Computed values

crystal & space group & theory & result \\
\hline
Sc$_3$FeSn$_3$ intermetallic & C2/m & DFT (r2SCAN) & sizes of spin moments (with spin-orbit coupling, Fe) 2.53 μB \\
MnRhAl$_2$ intermetallic & P4/mmm & DFT (r2SCAN) & volume 13.5 Å³ per atom \\
PrMg12 & I4/mmm & DFT (r2SCAN) & bulk modulus 41 GPa \\
TlIn$_2$AcBr$_6$ (thallium indium actinium bromide) & R3 & r2SCAN + SOC & r2SCAN gap with the coupling 2.83 eV \\
TaNb$_5$Ru$_2$ intermetallic & I4/mmm & DFT (r2SCAN) & mean Bader charge (Ta) 0.02 e; mean Bader charge (Nb) 0.55 e; mean Bader charge (Ru) -1.38 e \\
CsAgSnBr$_6$ (cesium silver tin bromide) & P312 & r2SCAN+rVV10 & nearest neighbours (Sn–Br) 2.63 Å; nearest neighbours (Ag–Br) 2.84 Å; nearest neighbours (Cs–Br) 3.56 Å \\
WPt$_3$ intermetallic & I4/mmm & DFT (r2SCAN) & mean Bader basin volume (W) 12.8 Å³; mean Bader basin volume (Pt) 16.0 Å³ \\
Li3Sr2US6 & C2/m & DFT (r2SCAN) & sizes of spin moments (with spin-orbit coupling, U) 1.10 μB \\
CaV$_4$O$_8$ (calcium vanadium oxide) & C2/m & r2SCAN+U & states at the Fermi level 0.22 per eV per atom \\
Mg$_4$Sn$_5$ intermetallic & I4/mmm & DFT (r2SCAN) & reflectance (450 nm) 83 %; reflectance (550 nm) 80 %; reflectance (633 nm) 79 %; reflectance (650 nm) 80 % \\
grandidierite (MgAl$_3$SiO$_6$(BO$_3$)) & - & DFT (r2SCAN) & electron density of states mass 0.51 m_e; effective density of conduction states at 300 K 9.1e+18 per cm³; distance to the next conduction band 1.22 eV; hole mass 5.6 m_e; hole density of states mass 5.0 m_e; effective density of valence states at 300 K 2.8e+20 per cm³ \\
Fr$_2$Pu$_3$S$_6$ (francium plutonium sulfide) & C2/m & r2SCAN+rVV10 & nearest neighbours (Pu–S) 2.75 Å; nearest neighbours (Fr–S) 3.58 Å \\
CoPdSn$_4$ intermetallic & R$\bar{3}$m & DFT (r2SCAN) & absorption of a small sphere in water (400 to 700 nm) 12 μm²/μm³; absorption of a small sphere in water (700 to 1350 nm) 5.1 μm²/μm³ \\
o-silicon diphosphide & Pbam & r2SCAN+rVV10 & mean Bader charge (Si) 1.97 e; mean Bader charge (P) -0.99 e \\
Zr$_4$CoAg intermetallic & P4/mmm & DFT (r2SCAN) & largest spin moment within a sphere 1.54 μB \\
AgBiZnO$_4$ (silver bismuth zinc oxide) & Imma & DFT (r2SCAN) & field gradient Vzz (Ag) 2.16 ×10²¹ V/m²; field gradient's asymmetry (Ag) 0.83; field gradient Vzz (Bi) -32.0 ×10²¹ V/m²; field gradient's asymmetry (Bi) 0.90; quadrupole coupling size (Bi) 326 MHz; highest NQR line (Bi) 50.6 MHz \\